DFT results

crystal, symmetry, system, functional, density of states within about 0.4 eV of the Fermi level [states/eV per atom]
AgSiSr, "P6_3/mmc, hexagonal", "neutral C interstitial (C_i), supercell of 24 atoms", r²SCAN+rVV10+SOC, 0.578